Calculations on the reaction [C4H10O2Si]H* + Ru(EtCp)2 → [C4H10O2Si]Ru(EtCp)* + EtCpH (Ru(EtCp)2 = bis(ethylcyclopentadienyl)ruthenium) at a full inhibitor layer of butyltrihydroxysilane (bound by Si(nBu)(OH)3 + H* → SiC4H11O2* + H2O; 2.8 per nm²), less one molecule per cell, on a-SiO2 with an OH site density of 4.1 sites/nm² (cell footprint 1.45 nm², gas pressure set to 10 Pa) with transition-state theory on optB88-vdW//r2SCAN+rVV10 (remark: not checked against measurements; an unconfirmed saddle; one patch of a glass that a learned potential made; the product can fall back, so it assumes a further step that takes 1 s; the separated products may be too high; the slab has a lower form; with estimated vibrations) yield a base-10 logarithm of the per-site net rate in s⁻¹ at 150 °C, assuming no competing reactions of -14.7, a base-10 logarithm of the per-site net rate in s⁻¹ at 250 °C, assuming no competing reactions of -12.6 and a base-10 logarithm of the per-site net rate in s⁻¹ at 350 °C, assuming no competing reactions of -10.4.